Computed values

| compound | case | functional | remark | electron-impact total ionization cross section (TICS) at 10 eV [Å²] | electron-impact total ionization cross section (TICS) at 12 eV [Å²] | electron-impact total ionization cross section (TICS) at 15 eV [Å²] | electron-impact total ionization cross section (TICS) at 20 eV [Å²] | electron-impact total ionization cross section (TICS) at 30 eV [Å²] | electron-impact total ionization cross section (TICS) at 50 eV [Å²] |
|---|---|---|---|---|---|---|---|---|---|
| gaseous Pt(CO)3(CNMe) | name: tricarbonyl(methyl isocyanide)platinum | binary-encounter-Bethe (BEB) theory on Hartree-Fock orbitals with an ωB97M-V threshold | not checked against measurements | 0.431 | 1.20 | 2.63 | 5.66 | 11.7 | 17.3 |